Crystal  Space group  Case  Functional  Remark  Computed bandgap [eV]  experiment
BaGa2Ge2O8  P21/c  -  revPBE  -  3.31  -
RuIn3  P42/mnm  structure from r2SCAN relaxation  HLE17  -  0.18  -
Pb7Bi4Se13  C2/m  -  r2SCAN  -  0.88  band gap = 0.29 eV (monoclinic)
K2Hg3Sn2S8  Aea2  -  r2SCAN0  -  3.24  band gap = 2.39 eV (α, orthorhombic)
zircon-type bismuth vanadate  -  -  rVV10  -  2.60  -
CdSc2S4  Fd-3m  structure from r2SCAN relaxation  HSE06  -  1.98  optical gap = 2.3 eV (spinel, optical absorption)
lithium gallium selenide  Pna21  structure from r2SCAN relaxation  evGW0  -  3.97  band gap = 3.34 eV (single crystal, 298 K)
cobalt triantimonide  Im-3  structure from r2SCAN relaxation  DD-RSH-CAM  without spin–orbit coupling, which may invert its bands  0.61  band gap = 0.2 eV (skutterudite, approximate value)